Computed values

Li8PbO6 [#148], neutral interstitial Li, relative to the pure elements, supercell of 30 atoms by SCAN (remark: doubtful: it includes the strain energy of another functional's geometry) -> defect formation enthalpy ΔH_f -0.26 eV
BN [P-6m2], neutral Li interstitial, 48-atom cell, B-rich by PET-OMat-S (machine-learned potential) (remark: doubtful: it includes the strain energy of another functional's geometry) -> defect formation enthalpy ΔH_f 0.45 eV
Ge2SSe, neutral Ge-site vacancy (next to 2 S and 1 Se) in a sheet, relative to the pure elements, supercell of 32 atoms by PBE -> defect formation enthalpy ΔH_f 1.07 eV
CrMo3C2N2 [#187], neutral C-site vacancy, relative to the pure elements, supercell of 32 atoms by PBE (remark: doubtful: it includes the strain energy of another functional's geometry) -> defect formation enthalpy ΔH_f 1.43 eV
In2GaAl2P5 [#8], neutral Al on the In site, relative to the pure elements, supercell of 30 atoms by PBE (remark: doubtful: it includes the strain energy of another functional's geometry) -> defect formation enthalpy ΔH_f -0.89 eV
AlCu2InO4 [P-3m1], neutral O vacancy (next to 3 Al and 1 Cu), 32-atom cell, from the pure elements by SevenNet-l3i5+D3(BJ) (machine-learned potential) -> defect formation enthalpy ΔH_f 5.49 eV
BiInO3 [#155], neutral In on the Bi site, relative to the pure elements, supercell of 30 atoms by r2SCAN (remark: doubtful: it includes the strain energy of another functional's geometry) -> defect formation enthalpy ΔH_f -1.61 eV
Cd3Al2SnO8 [Cm], neutral Al vacancy (site 2 of 2), 28-atom cell, from the pure elements by PBEsol+D3(BJ) (remark: doubtful: it includes the strain energy of another functional's geometry) -> defect formation enthalpy ΔH_f 11.76 eV
MgHgF4 [Cmmm], neutral Li interstitial, under -0.8% of biaxial strain in the (100) plane ({110} on the underlying tetragonal axes), 24-atom cell, from the pure elements by PBE -> defect formation enthalpy ΔH_f -2.77 eV
Ge3Si3N8 [#174], neutral Si on the Ge site, relative to the pure elements, supercell of 28 atoms by PW91 (remark: doubtful: it includes the strain energy of another functional's geometry) -> defect formation enthalpy ΔH_f -2.60 eV
BiSb3Se3Te3, neutral Se on the Te site (site 3 of 3) in a sheet, relative to the pure elements, supercell of 20 atoms by MACE-MPA-0 (machine-learned potential) -> defect formation enthalpy ΔH_f -0.13 eV
Nb2Mo2Ge3Si5 [Amm2], neutral Ge vacancy (site 3 of 3), 36-atom cell, from the pure elements by r2SCAN -> defect formation enthalpy ΔH_f 2.63 eV
InGaPSb [#25], neutral Li interstitial defect, relative to the pure elements, supercell of 32 atoms by LAK (remark: doubtful: it includes the strain energy of another functional's geometry) -> defect formation enthalpy ΔH_f 0.32 eV
CeZrO2S2 [#160], neutral Ce-site vacancy, relative to the pure elements, supercell of 24 atoms by PET-OMat-S+D3(BJ) (machine-learned potential) -> defect formation enthalpy ΔH_f 6.85 eV
Zr3CN [#155], neutral interstitial Zr, relative to the pure elements, supercell of 30 atoms by PBE (remark: doubtful: it includes the strain energy of another functional's geometry) -> defect formation enthalpy ΔH_f 6.58 eV
RbKMg2F6 [#123], neutral K on the Mg site, relative to the pure elements, supercell of 30 atoms by PBEsol -> defect formation enthalpy ΔH_f 7.57 eV